Task: estimate the DD-r²SCAN + one-dimensional multiphonon theory with HSE06 coupling result for Ga-site Ta (Ta_Ga) in wurtzite gallium(III) nitride (net spin 0 μB at charge +2 and 1 μB at charge +1) (remark: other routes probably dominate; such values missed their lab check badly, and real capture can be far faster).
Answer: direct multiphonon capture cross-section at 300 K (electron capture at charge +2) 1.9e-14 cm²

Task: estimate the r²SCAN + one-dimensional multiphonon theory with HSE06 coupling result for N-site As (As_N) in β-trisilicon tetranitride (on the N site with 3 Si neighbours at a mean 1.73 Å, net spin 0 μB at charge +2 and 1 μB at charge +1) (remark: one charge is never the lowest (negative U); depends on where the coupling is taken; such values missed their lab check badly, and real capture can be far faster).
Answer: direct multiphonon capture cross-section at 300 K (hole capture at charge +1) 5.5e-18 cm²

Q: What does HISS + one-dimensional multiphonon theory with HSE06 coupling give for the vacancy–H complex (Vac_Zn–H_i) in indium gallium zinc oxide (InGaZnO4) in No. 10 (with its cations ordered, net spin 1 μB at charge 0 and 0 μB at charge -1) (remark: one charge is never the lowest (negative U); other routes probably dominate; near or past the s-wave limit, so it only shows fast capture; such values missed their lab check badly, and real capture can be far faster)?
A: The direct multiphonon capture cross-section at 300 K (hole capture at charge -1) is 1.5e-13 cm².

Q: What does DD-r²SCAN + one-dimensional multiphonon theory with HSE06 coupling give for Ni on Si's site in 3C-SiC in F-43m (net spin 2 μB at charge 0 and 3 μB at charge -1) (remark: other routes probably dominate; such values missed their lab check badly, and real capture can be far faster)?
A: The direct multiphonon capture cross-section at 300 K (electron capture at charge 0) is 3.1e-22 cm².

Q: What does HSE06 + one-dimensional multiphonon theory give for Hf-site Rh (Rh_Hf) in monoclinic hafnium dioxide in No. 14 (net spin 0 μB at charge -3 and 1 μB at charge -4, in a metastable form at charge -3) (remark: a lower electronic state was found; one charge is never the lowest (negative U); the repulsion is overstated; depends on where the coupling is taken; such values missed their lab check badly, and real capture can be far faster)?
A: The direct multiphonon capture cross-section at 300 K (electron capture at charge -3) is 2.2e-22 cm², the direct multiphonon capture cross-section at 150 K (electron capture at charge -3) is 2.8e-24 cm², the direct multiphonon capture cross-section at 450 K (electron capture at charge -3) is 1.7e-21 cm², the direct multiphonon capture coefficient at 300 K (electron capture at charge -3) is 2e-15 cm³/s and the activation energy of the capture cross-section near 300 K (electron capture at charge -3) is 0.14 eV.

Task: estimate the HISS + one-dimensional multiphonon theory with HSE06 coupling result for Ca on Al's site in α-Al2O3 in R-3c (net spin 2 μB at charge +1 and 1 μB at charge 0) (remark: the carrier changes its orbital on the way; from an extrapolated curve; such values missed their lab check badly, and real capture can be far faster).
Answer: direct multiphonon capture cross-section at 300 K (hole capture at charge 0) 4e-15 cm²

Q: What does HSE06 + one-dimensional multiphonon theory give for the Sn–H complex (Sn_Si–H_i) in c-elemental silicon (net spin 1 μB at charge 0 and 0 μB at charge -1) (remark: one charge is never the lowest (negative U); from an extrapolated curve; other routes probably dominate; such values missed their lab check badly, and real capture can be far faster)?
A: The direct multiphonon capture cross-section at 300 K (electron capture at charge 0) is 6.3e-20 cm², the direct multiphonon capture cross-section at 150 K (electron capture at charge 0) is 3.9e-22 cm², the direct multiphonon capture cross-section at 450 K (electron capture at charge 0) is 1.2e-18 cm², the direct multiphonon capture coefficient at 300 K (electron capture at charge 0) is 1.3e-12 cm³/s, the activation energy of the capture cross-section near 300 K (electron capture at charge 0) is 0.20 eV and the direct multiphonon capture cross-section at 300 K (hole capture at charge -1) is 3.3e-23 cm².

Task: estimate the HISS + one-dimensional multiphonon theory with HSE06 coupling result for O-site F (F_O) in α-quartz silicon dioxide (net spin 1 μB at charge 0 and 0 μB at charge -1, in a metastable form at charge -1) (remark: one charge is never the lowest (negative U); near or past the s-wave limit, so it only shows fast capture; such values missed their lab check badly, and real capture can be far faster).
Answer: direct multiphonon capture cross-section at 300 K (electron capture at charge 0) 5.8e-14 cm²